ωB97M-V//ωB97X-D3(BJ) gives the entrance-channel complex for gas-phase formation of Al(SiHCl₂)(CH₃)₂ from AlH(CH₃)₂ and SiCl₂ by insertion (multiplicity: singlet) (remark: not checked against measurements) an enthalpy change from the free reactants at 298 K of -71.2 kJ mol⁻¹. PBE0-D3(BJ)//ωB97X-D3(BJ) predicts that the reactant complex of the gas-phase oxidative addition Rh(acac)(CO) + CH3OH → RhH(CH3O)(acac)(CO) (singlet; acac: acetylacetonate) (remark: not checked against measurements) has an enthalpy change from the free reactants at 298 K of -106.2 kJ mol⁻¹. PW6B95-D3(BJ)//ωB97X-D3(BJ) predicts that the product complex of the gas-phase reaction HfCp2Cl2 + Si(NH2)3 → HfCp2Cl + SiCl(NH2)3 (doublet; second reactant: a molecular model of a K centre, which is a threefold Si with an unpaired electron; surface modeled: silicon nitride) (remark: not checked against measurements; strong spin-orbit coupling is left out) has an enthalpy change from the free reactants at 298 K of -98.7 kJ mol⁻¹. ωB97M-V//ωB97X-D3(BJ) gives the pre-reactive complex of the abstraction Al(C₂H₅)₃ + OH → Al(CH₃CH)(C₂H₅)₂ + H₂O in the gas phase (calculated as a doublet) (remark: not checked against measurements) an enthalpy change from the free reactants at 298 K of -257.8 kJ mol⁻¹. ωB97M-V//ωB97X-D3(BJ) gives the reactant complex of the gas-phase protolysis Al(CH3CH(CH3)O)(CH3)2 + HCOOH → Al(CH3CH(CH3)O)(HCOO)(CH3) + CH4 (singlet) (remark: not checked against measurements) an enthalpy change from the free reactants at 298 K of -74.0 kJ mol⁻¹. r2SCAN-D4//ωB97X-D3(BJ) predicts that the pre-reaction complex of the gas-phase protolysis ScCl₃ + CH₃CH(CH₃)OH → Sc(CH₃CH(CH₃)O)Cl₂ + HCl (multiplicity: singlet) (remark: not checked against measurements) has an enthalpy change from the free reactants at 298 K of -149.0 kJ mol⁻¹. ωB97M-V//ωB97X-D3(BJ) gives an intermediate of the gas-phase oxidative addition RhH(CO)3 + H2 → RhH3(CO)3 (singlet, with both the old and the new bonds) (remark: not checked against measurements) an enthalpy change from the free reactants at 298 K of -3.1 kJ mol⁻¹. PW6B95-D3(BJ)//ωB97X-D3(BJ) gives an intermediate formed en route from RhCl(CO)₂ and SiHCl₃ to Rh(SiCl₃)(CO)₂ and HCl in the gas phase (singlet, whose only reacting bonds are the old Rh-Cl and the new Rh-Si, off the path) (remark: not checked against measurements) an enthalpy change from the free reactants at 298 K of -69.4 kJ mol⁻¹. PW6B95-D3(BJ)//ωB97X-D3(BJ) gives the pre-reaction complex of the gas-phase addition MoO₂F₂ + H₂O → MoO(OH)₂F₂ (multiplicity: singlet) (remark: not checked against measurements) an enthalpy change from the free reactants at 298 K of -45.2 kJ mol⁻¹. r2SCAN-D4//ωB97X-D3(BJ) predicts that an intermediate formed en route from IrCl(CO)₃ and SiH₄ to Ir(SiH₃)(CO)₃ and HCl in the gas phase (singlet state, reacting bonds present: old Ir–Cl and new Ir–Si only) (remark: not checked against measurements) has an enthalpy change from the free reactants at 298 K of -50.5 kJ mol⁻¹. r2SCAN-D4//ωB97X-D3(BJ) gives the reactant complex of the gas-phase abstraction Ir(acac)(cod) + H → Ir(CH3C(O)CHC(CH2)O)(cod) + H2 (doublet; acac: acetylacetonate, cod: 1,5-cyclooctadiene) (remark: not checked against measurements) an enthalpy change from the free reactants at 298 K of -137.6 kJ mol⁻¹. r2SCAN-D4//ωB97X-D3(BJ) gives the gas-phase adduct of CoCl₂ with SiH₄ preceding the silylation step that forms Co(SiH₃)Cl and HCl (quartet state) (remark: not checked against measurements) an enthalpy change from the free reactants at 298 K of -32.7 kJ mol⁻¹. r2SCAN-D4//ωB97X-D3(BJ) gives the SiH₃N(CH₃)₂···Cl pre-reaction complex for gas-phase abstraction leading to SiH₂N(CH₃)₂ + HCl (calculated as a doublet) (remark: not checked against measurements) an enthalpy change from the free reactants at 298 K of -111.7 kJ mol⁻¹. PBE0-D3(BJ)//ωB97X-D3(BJ) predicts that an intermediate complex in the ligand exchange Ta(CH₃)₃Cl₂ + BH₃ → TaH(CH₃)₃Cl + BH₂Cl in the gas phase (S = 0, new bonds formed and old bonds not yet broken) (remark: not checked against measurements) has an enthalpy change from the free reactants at 298 K of -89.1 kJ mol⁻¹. ωB97M-V//ωB97X-D3(BJ) gives the reactant complex of the gas-phase reaction Ru(C2H5)Cp(CO) + Si(OH)(CH3)(OSiH3)2 → RuH(OSi(CH3)(OSiH3)2)(C2H5)Cp(CO) (singlet; second reactant: a molecular model of a silanol beside a methyl; surface modeled: a low-k organosilicate) (remark: not checked against measurements) an enthalpy change from the free reactants at 298 K of -44.9 kJ mol⁻¹. PW6B95-D3(BJ)//ωB97X-D3(BJ) predicts that the reactant complex of the gas-phase protolysis WH2Cp2 + HCOOH → WH(HCOO)Cp2 + H2 (singlet) (remark: not checked against measurements) has an enthalpy change from the free reactants at 298 K of -38.6 kJ mol⁻¹.